Computed values

We ran DFT-r2SCAN on rhombohedral Hf2Ta2CN3 (R-3m) and found that its hyperbolic bandwidth is 0.28 eV, its CIELAB chroma C*ab is 12, its CIELAB lightness is 92, its red–green coordinate a* is -1, its b* is 12 and its smallest principal plasma frequency ħω_p is 3.75 eV.
When triclinic HgZn4Si5As10 (P1) is calculated with r²SCANh, the ΔHf is -0.25 eV atom⁻¹.